First-principles data

Within PBE0-D3(BJ)//ωB97X-D3(BJ), Mo(C2H4)(CO)4 → Mo(CO)4 + C2H4 (gas phase) (remark: not checked against measurements) is found to have a bond dissociation energy at 0 K of 1.36 eV.
the gas-phase dissociation AlMe2(OSiH3) → AlMe2 + SiH3O was studied in PBE0-D3(BJ)//ωB97X-D3(BJ) (remark: not checked against measurements), where its bond dissociation energy at 0 K equals 5.63 eV.